At the HSE06 level, a neutral Sc-on-Cr antisite in ScCrS3 (R-3) (30-atom cell) shows an average outward relaxation of the first-neighbor shell around the defect of 0.112 Å and a maximum atomic displacement in the host lattice of 0.122 Å.
At the HSE06 level, the neutral V_Al defect (site 4 of 4) in Sc2GaAl5N8 (Cm, No. 8) (simulation box of 64 atoms) shows an average outward relaxation of the first-neighbor shell around the defect of 0.282 Å and a maximum atomic displacement in the host lattice of 0.382 Å.